Nb3SeICl6 in P3m1 was studied in r²SCAN+rVV10, where its effective mass of conduction electrons within the a–b plane equals 8.1 mₑ and its me*[001] equals 1.8 mₑ. Within r²SCAN, orthorhombic KW2O5(AsO4) in P212121 is found to have an electron effective mass along a of 0.65 mₑ, a me*[001] of 13 mₑ and an electron effective mass along b of 40 mₑ.